DFT results

compound & space group & case & method & remark & result \\
\hline
Au2Cu3 & R-3m & - & r2SCAN meta-GGA & - & lattice parameter a 4.887 Å; c-axis length 10.79 Å; density ρ 13.05 g cm⁻³; mean nearest-neighbour distance 2.521 Å; shortest nearest-neighbor distance 2.443 Å \\
TiAl3-type Pd3In & - & Lu_Pd center (site 1 of 2), with 16.7% lutetium & optB88-vdW & - & density of states within about 0.4 eV of the Fermi energy 0.404 states/eV per atom \\
LaCu2F8 & I422 & V_Cu^0 center, 33-atom supercell & DFT (PBEsol) & - & density of states within about 0.4 eV of the Fermi energy 0.437 states/eV per atom; near-E_F spin polarization -12.51 %; total spin magnetic moment of the cell 0.415 μB; maximum spin magnetic moment on a single atom 0.112 μB \\
BaScCuTe3 & P21/m & - & mBEEF & doubtful: it includes the strain energy of another functional's geometry & E_f -1.31 eV/atom \\
SrMg2WN4 & Pmn21 & Mg_i^0 center, 32-atom supercell & r2SCAN+D3(BJ) & - & calculated maximum bandgap in the neighbourhood of the Fermi energy 1.817 eV; calculated gap between the highest occupied and lowest unoccupied levels 0.567 eV \\
Mg2RuH6 & Fm-3m & (111) surface, 7.6 Å film & SCAN & - & electron affinity χ 1.96 eV \\
V2IrC & P63/mmc & neutral V-on-Ir antisite, 32-atom cell & DFT (PBEsol) & - & density of states within about 0.4 eV of the Fermi energy 0.665 states/eV per atom \\
YGa3 & Pm-3m & neutral Ga vacancy, 32-atom cell & DFT (PBEsol) & doubtful & density of states within about 0.4 eV of the Fermi energy 0.386 states/eV per atom \\
Ba3Cu2O5 & - & thin film exposing the (010) face, ca. 8 Å thick, in the ordered crystal's own setting, outermost Ba sites occupied by Sr & r2SCAN meta-GGA & - & electron affinity χ 3.19 eV \\
PtAuAg2 & Pmm2 & - & DFT (PBEsol) & - & density of states within about 0.4 eV of the Fermi energy 0.384 states/eV per atom \\
CdCoC2O6 & R-3 & - & r2SCAN+rVV10 & - & maximum spin magnetic moment on a single atom 2.662 μB \\
La6YS8 & I4/mmm & neutral S vacancy (5-fold site), 30-atom cell, from the pure elements & r2SCAN+D3(BJ)-ATM & - & E_form 5.44 eV \\
Zr2Si & P-62m & (10-10) facet, 19.0 Å thick & rMS-RPBEl & - & work function 3.39 eV \\
Ba4Cu2O4IClBr2 & Amm2 & - & MACE-MPA-0 (machine-learned potential) & - & G_Hill 17.05 GPa; VRH Young's modulus 40.69 GPa; frequency of the highest optical mode at Γ in the computed cell 367.3 cm-1; formation energy referenced to the I4mm phases of Ba2CuO2ClBr and Ba2CuO2IBr 3.568 meV atom⁻¹; Hill-averaged Poisson ratio 0.193; longitudinal sound speed in the polycrystalline material 2.954 km/s \\
GeSiCSn & I212121 & - & r2SCAN+D3(BJ)-ATM & - & calculated maximum bandgap in the neighbourhood of the Fermi energy 0.616 eV; calculated gap between the highest occupied and lowest unoccupied levels 0.616 eV \\
Sc2AuGa3 & P3m1 & (11-20) facet, 4.3 Å thick & AM05 & - & work function 4.00 eV \\
VNICl3 & - & S_Cl center (site 3 of 3) in a sheet, with 8.33% sulfur & optPBE-vdW & doubtful & electron affinity χ 6.27 eV \\
BaPt4In & F-43m & V_Pt^0 center, 24-atom supercell & HSEsol & - & density of states within about 0.4 eV of the Fermi energy 0.327 states/eV per atom \\
Fe3Ni13 & P-6m2 & Au_Ni center (next to 12 Ni), on 1 of 39 sublattice sites & mBEEF & doubtful: it includes the strain energy of another functional's geometry & substitution energy 0.32 eV \\
HfIr2Zn & Fm-3m & (110) facet, 11.0 Å thick & r2SCAN meta-GGA & doubtful & density of states within about 0.2 eV of the Fermi energy 0.468 states/eV per atom \\
In2GaAl2Sb5 & I-4m2 & (100) surface, 8.9 Å film & MS0 & - & electron affinity χ 4.00 eV \\
ScPt2In & Fm-3m & (110) facet, 9.2 Å thick & HSE06 hybrid DFT & - & calculated band-gap energy 0.00 eV \\
Sr3Cu2Fe2As4 & P-3m1 & neutral Fe-on-Cu antisite, 33-atom cell, from the pure elements & MACE-MPA-0 (machine-learned potential) & - & E_form 1.22 eV \\
Ta5W & Cmmm & V_W^0 center, 24-atom supercell & DFT (PBEsol) & - & density of states within about 0.4 eV of the Fermi energy 1.145 states/eV per atom \\
La2RhNi8Al & Cmmm & - & HSE06 hybrid DFT & - & density of states within about 0.4 eV of the Fermi energy 0.535 states/eV per atom \\
Cu3Sn & P63/mmc & Ni_Sn center, on 1 of 6 sublattice sites & DFT (PBEsol) & - & density of states within about 0.4 eV of the Fermi energy 0.345 states/eV per atom \\
NiSn2 & Fm-3m & V_Sn^0 center, nickel-rich, 24 atoms/cell & PET-OMat-S (machine-learned potential) & - & E_form 0.40 eV \\
Zr2TiCu & - & thin film exposing the (110) face, around 11 angstroms thick, outermost copper swapped out for silver & DFT (PBEsol) & - & density of states within about 0.2 eV of the Fermi energy 1.161 states/eV per atom \\
BaSeS & Cmcm & nanosheet, 2-layer slab & HLE17 & - & ionization energy 5.97 eV \\
Ti2Te3 & C2/m & (100) facet, 18.0 Å thick & rMS-RPBEl & - & work function 4.22 eV \\
anti-PbCl2-type Cs2S & - & (001) facet, 15.4 Å thick & HSE06 hybrid DFT & - & ionization energy 3.12 eV \\
BNbO4 & F-43m & (110) surface, 5.4 Å film & vdW-DF2 & - & calculated E_g (direct) 0.351 eV \\